Computed values

Sn5HgSe6 (C2/m) by PET-OMat-S (machine-learned potential) -> compression modulus 45 GPa
FrY2F7 (Cmmm) by PBEsol -> length of lattice vector a 6.976 Å, unit cell dimension b 11.58 Å, c 4.382 Å
Ti2NbZn3 intermetallic (P4/mmm, #123), (110)-oriented surface, 6.0 Å film by HSE06 (remark: doubtful: it includes the strain energy of another functional's geometry) -> E_surf 2.04 J m⁻²
Li2BeSn intermetallic (F-43m, #216) by PBEsol+D3(BJ) -> DOS within ~0.4 eV of EF 0.060 states/eV per atom
potassium nickel oxide K2NiO2 (I4/mmm, #139), (110)-oriented surface, 5.5 Å film by r²SCAN -> net spin moment 0.40 Bohr magnetons per atom
IrSF (R3m, #160), Sb replacing S, 1 in 16 by LDA (remark: doubtful: it includes the strain energy of another functional's geometry) -> energy of substitution 1.50 eV
Zr3S3Se2Te (P3m1, #156), P replacing Se (site 2 of 2), 12.5% P by r2SCAN+SOC -> DOS within ~0.4 eV of EF 0.137 states/eV per atom
scandium carbide Sc2C (P-3m1, #164), (10-10)-oriented surface, 8.5 Å film by r²SCAN -> avg. NN distance rNN 2.218 Å, z_max − z_min of the slab's atomic positions 7.201 Å, shortest nearest-neighbor distance 2.157 Å